Computed values

Hf6Zr2N (space group Fm-3m), (111)-oriented surface, 10.3 Å film
functional: PBEsol
near-Fermi-level density of states (DOS, window half-width ≈ 0.2 eV): 1.199 states/eV per atom

Ti2NbRu3, (110)-cut slab, about 9 Å thick ({110} on the underlying cubic axes), with Ir for the outermost Ru
functional: rev-vdW-DF2
near-Fermi-level density of states (DOS, window half-width ≈ 0.2 eV): 0.517 states/eV per atom

TaSe2 (space group R-3m), two-dimensional (2D) nanosheet, 1 layer
functional: vdW-DF2
near-Fermi-level density of states (DOS, window half-width ≈ 0.2 eV): 0.704 states/eV per atom

Mg2Si (space group P4/nmm)
functional: PBEsol
near-Fermi-level density of states (DOS, window half-width ≈ 0.2 eV): 0.294 states/eV per atom

La3Al2Sn2 (space group Immm), (100) surface, 11.0 Å film
functional: PBEsol
near-Fermi-level density of states (DOS, window half-width ≈ 0.2 eV): 1.009 states/eV per atom

Nb8Au (space group I4/mmm), (100)-oriented surface, 4.8 Å film
functional: r²SCAN+SOC
near-Fermi-level density of states (DOS, window half-width ≈ 0.2 eV): 0.814 states/eV per atom

Mg2Ga (space group P63/mmc), (10-10)-oriented surface, 10.8 Å film
functional: r²SCAN
remark: doubtful
near-Fermi-level density of states (DOS, window half-width ≈ 0.2 eV): 0.304 states/eV per atom

Sc3RhGaAl2Sn2 (space group Amm2), (010)-oriented surface, 12.0 Å film
functional: PBEsol
near-Fermi-level density of states (DOS, window half-width ≈ 0.2 eV): 0.526 states/eV per atom

Y3Rh2PdIn3 (space group P-62m), (10-10)-oriented surface, 19.4 Å film
functional: rev-vdW-DF2
near-Fermi-level density of states (DOS, window half-width ≈ 0.2 eV): 0.699 states/eV per atom

BaMgAgGe2 (space group I-4m2), (100)-oriented surface, 4.5 Å film
functional: HISS+SOC
remark: doubtful
near-Fermi-level density of states (DOS, window half-width ≈ 0.2 eV): 0.377 states/eV per atom

MgSc2Zn (space group P4mm), (110)-oriented surface, 11.1 Å film
functional: HSE06
near-Fermi-level density of states (DOS, window half-width ≈ 0.2 eV): 0.701 states/eV per atom

TaNi2P2 (space group P-3m1), (10-11)-oriented surface, 13.8 Å film
functional: optB86b-vdW
near-Fermi-level density of states (DOS, window half-width ≈ 0.2 eV): 0.589 states/eV per atom

WCr (space group P4/nmm), (001) surface, 18.0 Å film
functional: HSE06
near-Fermi-level density of states (DOS, window half-width ≈ 0.2 eV): 0.624 states/eV per atom

BaAg4Sb2 (space group P42/mnm), (100)-oriented surface, 8.5 Å film
functional: HISS
near-Fermi-level density of states (DOS, window half-width ≈ 0.2 eV): 0.203 states/eV per atom

C54 TiGe2
functional: WC
near-Fermi-level density of states (DOS, window half-width ≈ 0.2 eV): 0.361 states/eV per atom

Y2IrSi (space group Amm2), (010)-oriented surface, 8.3 Å film
functional: r²SCAN
near-Fermi-level density of states (DOS, window half-width ≈ 0.2 eV): 0.723 states/eV per atom

YPd2Si2, (100)-cut slab, about 8 Å thick, with Pt for the outermost Pd
functional: PBEsol
near-Fermi-level density of states (DOS, window half-width ≈ 0.2 eV): 0.497 states/eV per atom

Ru4RhNi (space group P3m1), (11-20)-oriented surface, 6.7 Å film
functional: HISS
near-Fermi-level density of states (DOS, window half-width ≈ 0.2 eV): 0.747 states/eV per atom

AgAl7 (space group R-3m)
functional: r²SCAN
near-Fermi-level density of states (DOS, window half-width ≈ 0.2 eV): 0.347 states/eV per atom

Sr2PdNiAs4 (space group Amm2), (010)-oriented surface, 11.1 Å film
functional: vdW-DF3-opt2
near-Fermi-level density of states (DOS, window half-width ≈ 0.2 eV): 0.570 states/eV per atom

Ag7In3 (space group C2/m), (110) surface, 8.1 Å film
functional: HSE06
remark: doubtful
near-Fermi-level density of states (DOS, window half-width ≈ 0.2 eV): 0.243 states/eV per atom

Hf4PdCu (space group P4/mmm), (110)-oriented surface, 4.5 Å film
functional: N12
near-Fermi-level density of states (DOS, window half-width ≈ 0.2 eV): 1.296 states/eV per atom

Co5Te6 (space group R-3), (10-11)-oriented surface, 5.4 Å film
functional: SG4
near-Fermi-level density of states (DOS, window half-width ≈ 0.2 eV): 1.000 states/eV per atom

Hf4TiC5 (space group I4/m)
functional: r²SCAN
near-Fermi-level density of states (DOS, window half-width ≈ 0.2 eV): 0.118 states/eV per atom

MgNi3 (space group P63/mmc), (0001) surface, 6.2 Å film
functional: r²SCAN
near-Fermi-level density of states (DOS, window half-width ≈ 0.2 eV): 0.808 states/eV per atom
spin polarization ratio near the Fermi energy: -67.48 %
largest local magnetic moment (spin contribution): 0.707 Bohr magnetons
μ_orb of the most magnetic element: 0.041 Bohr magnetons

Zr5NbC6 (space group C2/m), (010) surface, 9.8 Å film
functional: optPBE-vdW
near-Fermi-level density of states (DOS, window half-width ≈ 0.2 eV): 0.354 states/eV per atom

CrP4 (space group C2/c), (001)-oriented surface, 5.3 Å film
functional: PBEsol
near-Fermi-level density of states (DOS, window half-width ≈ 0.2 eV): 0.588 states/eV per atom

Ru5Ni3 (space group P-6m2), (11-20)-oriented surface, 5.3 Å film
functional: GAM
near-Fermi-level density of states (DOS, window half-width ≈ 0.2 eV): 1.821 states/eV per atom

TiMoReS6 (space group Cm), two-dimensional (2D) nanosheet, 2 layers
functional: r²SCAN+D3(BJ)
near-Fermi-level density of states (DOS, window half-width ≈ 0.2 eV): 0.179 states/eV per atom

LaAgPb, (11-20)-cut slab, about 7 Å thick, with Au for the outermost Ag
functional: r²SCAN
remark: doubtful
near-Fermi-level density of states (DOS, window half-width ≈ 0.2 eV): 0.392 states/eV per atom

ScZrGa4 (space group Imm2), (010)-oriented surface, 9.8 Å film
functional: HSE12
near-Fermi-level density of states (DOS, window half-width ≈ 0.2 eV): 0.270 states/eV per atom

Cu3Sn, (111)-cut slab, about 9 Å thick
functional: TM
near-Fermi-level density of states (DOS, window half-width ≈ 0.2 eV): 0.434 states/eV per atom